Calculated properties

Task: estimate the DFT (r2SCAN) result for Cu substituting for Mg (4-fold site) in Mg2SiO4 (space group Cmc21) (1 in 20).
Answer: M_tot per cell 1 μ_B and highest spin magnetic moment among all atomic sites 0.662 μ_B

Q: What does DFT (PBEsol) give for neutral lithium in an interstitial position (Liᵢ) in orthorhombic CrSc₂SbO₈ (space group Cmmm, No. 65) (calculated in a cell of 24 atoms)?
A: The M_tot per cell is 3 μ_B and the highest spin magnetic moment among all atomic sites is 1.294 μ_B.